Calculated properties

At the HSE06 ΔSCF on r2SCAN+rVV10 geometries level, a Ga atom (in C2H6Ga; bonded to 2 C, and to 2 O of the surface) of the adsorbed product of the step O-H* + GaMe3 → O-GaMe2* + CH4 on hydroxylated anatase TiO2(001) at a terminal OH coverage of 4.7 nm⁻² (adsorbate coverage of 0.78 per nm²) (remark: not checked against measurements; the real surface's full reconstruction is left out; the product may have lower forms) shows a core-level Ga 2p3/2 binding-energy shift (relative to Ga bonded to 3 C in gaseous GaMe3) of -0.85 eV.
At the r2SCAN ΔSCF on r2SCAN+rVV10 geometries level, a surface Ga atom (bonded to 2 As, and to F of the adsorbate; 0.3 Å below the adsorbate-free surface's top heavy atom) beside reacted NF3 (split into FN (on As and Ga) and 2 × F (on Ga)) on bare GaAs(110) surface (adsorbate coverage of 0.74 per nm²) (remark: its lab check passed, but had no case like this; other products may be lower) shows a core-level Ga 2p3/2 binding-energy shift (relative to the substrate's own line) of 0.38 eV, an initial-state part of the Ga 2p3/2 shift (relative to the substrate's own line) of -0.13 eV and a final-state (screening) part of the Ga 2p3/2 shift (relative to the substrate's own line) of 0.51 eV.
At the HSE06 ΔSCF on r2SCAN+rVV10 geometries level, a Ga atom (bonded to O and 2 C, and to O of the surface) of intact adsorbed GaMe2(OiPr) on α-cristobalite SiO2(101) with 4.9 single silanols per nm² (coverage 0.61 per nm²) (remark: not checked against measurements) shows a core-level Ga 2p3/2 binding-energy shift (relative to Ga bonded to O and 2 C in gaseous GaMe2(OiPr)) of -0.27 eV.
At the r2SCAN ΔSCF on r2SCAN+rVV10 geometries level, a surface Ga atom (bonded to 4 O, and to N of the adsorbate; 1.9 Å below the adsorbate-free surface's top heavy atom) beside the adsorbed product of the step O-Sn(NMe2)3* + H2O → O-Sn(NMe2)2(OH)* + HNMe2 (earlier: Sn(NMe2)4 binds at O-H and loses NMe2 as HNMe2) on hydroxylated (010) surface of β-Ga2O3 with OH densities of 5.8 nm⁻² (terminal) and 5.8 nm⁻² (bridging) (adsorbate coverage of 0.73 per nm²) (remark: its lab check passed, but had no case like this; the product may have lower forms) shows a core-level Ga 2p3/2 binding-energy shift (relative to the substrate's own line) of 0.05 eV, an initial-state part of the Ga 2p3/2 shift (relative to the substrate's own line) of 0.20 eV and a final-state (screening) part of the Ga 2p3/2 shift (relative to the substrate's own line) of -0.15 eV.
According to HSE06 ΔSCF on r2SCAN+rVV10 geometries, a surface Ga atom (bonded to 4 O, and to O of the adsorbate; 2.2 Å below the adsorbate-free surface's top heavy atom) beside the adsorbed product of the step O-HfCl3* + H2O → O-HfCl2(OH)* + HCl (earlier: HfCl4 binds at O-H and loses Cl as HCl) on amorphous InGaZnO4 with 6.9 OH groups/nm² (adsorbate coverage of 0.86 per nm²) (remark: its lab check passed, but had no case like this; one small patch, and a learned potential made the glass; the surface is metastable, as it has a lower form; the product may have lower forms) has a core-level Ga 2p3/2 binding-energy shift (relative to the substrate's own line) of 0.24 eV.
At the PBEsol ΔSCF on r2SCAN+rVV10 geometries level, a Ga atom (in C2H6Ga; bonded to 2 C, and to 2 O of the surface) of the adsorbed product of the step O-H* + GaMe3 → O-GaMe2* + CH4 on Ge(100)-(2×1), with one OH and one H on each dimer, and every OH on the same side of the row (coverage 0.78 per nm²) (remark: not checked against measurements; the product may have lower forms) shows a core-level Ga 2p3/2 binding-energy shift (relative to Ga bonded to 3 C in gaseous GaMe3) of -1.65 eV.
According to HSE06 ΔSCF on r2SCAN+rVV10 geometries, a surface Ga atom (bonded to H and 3 N; 0.1 Å above the adsorbate-free surface's top heavy atom) beside reacted GeH4 (split into GeH3 (on N) and H (on Ga)) on bare GaN(10-10) surface (adsorbate coverage of 1.01 per nm²) (remark: its lab check passed, but had no case like this; other products may be lower) has a core-level Ga 2p3/2 binding-energy shift (relative to the substrate's own line) of 0.37 eV.
At the HSE06 ΔSCF on r2SCAN+rVV10 geometries level, a Ga atom (in C2H6Ga; bonded to 2 C, and to 2 O of the surface) of reacted GaMe3 (split into C2H6Ga (on O) and CH3O (with O from the slab, with no bond to the surface)) on bare Cu2O(111) surface (adsorbate coverage of 0.81 per nm²) (remark: not checked against measurements; another termination may be more stable; the surface is metastable, as it has a lower form; includes a rearrangement of the slab; other products may be lower) shows a core-level Ga 2p3/2 binding-energy shift (relative to Ga bonded to 3 C in gaseous GaMe3) of -1.14 eV.
According to PBEsol ΔSCF on r2SCAN+rVV10 geometries, a surface Ga atom (bonded to 3 As, and to O of the adsorbate; 0.6 Å below the adsorbate-free surface's top heavy atom) beside intact adsorbed HCOOH on bare In0.5Ga0.5As(110) surface (adsorbate coverage of 0.69 per nm²) (remark: its lab check passed, but had no case like this; the alloy is an ordered stand-in) has a core-level Ga 2p3/2 binding-energy shift (relative to the substrate's own line) of 0.14 eV.